First-principles data

gas-phase dissociative ionization e⁻ + WOCl4(NHMe2) → WOCl4⁺ + HNMe2 + 2 e⁻ | r2SCAN-D4//ωB97X-D3(BJ) (remark: not checked against measurements) | thermochemical threshold at 0 K 11.20 eV
gas-phase dissociative ionization e⁻ + IrCp(CO)2 → Ir(CO)2 + Cp⁺ + 2 e⁻ | B2GP-PLYP-D3(BJ)//ωB97X-D3(BJ) (remark: not checked against measurements) | thermochemical threshold at 0 K 12.57 eV
the gas-phase dissociative ionization e⁻ + HfI → Hf + I⁺ + 2 e⁻ | B2GP-PLYP-D3(BJ)//ωB97X-D3(BJ) (remark: not checked against measurements; includes a large, rough spin-orbit shift; spin-contaminated; an atom's spin-orbit lowering may be too small) | thermochemical threshold at 0 K 13.83 eV
gas-phase ion-pair formation e⁻ + ZrCp2Cl → ZrCp2⁺ + Cl⁻ + e⁻ | PBE0-D3(BJ)//ωB97X-D3(BJ) (remark: not checked against measurements) | thermochemical threshold at 0 K 6.88 eV
gas-phase dissociative ionization e⁻ + Ti(iPr)(OMe)3 → Ti(OMe)3⁺ + iPr + 2 e⁻ | r2SCAN-D4//ωB97X-D3(BJ) (remark: not checked against measurements) | thermochemical threshold at 0 K 8.50 eV
gas-phase DEA reaction YCl₃ + e⁻ → YCl₂⁻ + Cl | B2GP-PLYP-D3(BJ)//ωB97X-D3(BJ) (remark: not checked against measurements) | thermochemical threshold at 0 K 3.71 eV
gas-phase dissociative electron attachment e⁻ + TiCpBr3 → TiBr3 + Cp⁻ | ωB97M-V//ωB97X-D3(BJ) (remark: not checked against measurements) | thermochemical threshold at 0 K 1.21 eV
gas-phase dissociative ionization e⁻ + Pt(CO)2(CNMe) → Pt(CO)(CNMe)⁺ + CO + 2 e⁻, CNMe: methyl isocyanide | ωB97M-V//ωB97X-D3(BJ) (remark: not checked against measurements; far from the other functionals) | thermochemical threshold at 0 K 8.44 eV
gas-phase negative ion formation via e⁻ + AlClBr → AlBr + Cl⁻ | B2GP-PLYP-D3(BJ)//ωB97X-D3(BJ) (remark: not checked against measurements) | thermochemical threshold at 0 K -0.50 eV
Cl-atom loss on electron ionization of gaseous FeCl₂(CO) (products: FeCl(CO)⁺ + Cl + 2 e⁻) | ωB97M-V//ωB97X-D3(BJ) (remark: not checked against measurements) | thermochemical threshold at 0 K 11.75 eV
gas-phase ion-pair formation e⁻ + BMe2(iPr) → BMe2⁺ + iPr⁻ + e⁻ | B2GP-PLYP-D3(BJ)//ωB97X-D3(BJ) (remark: not checked against measurements) | thermochemical threshold at 0 K 10.33 eV
gas-phase dissociative ionization e⁻ + Zr(NMe2)(OH)3 → Zr(OH)3⁺ + NMe2 + 2 e⁻ | r2SCAN-D4//ωB97X-D3(BJ) (remark: not checked against measurements) | thermochemical threshold at 0 K 9.79 eV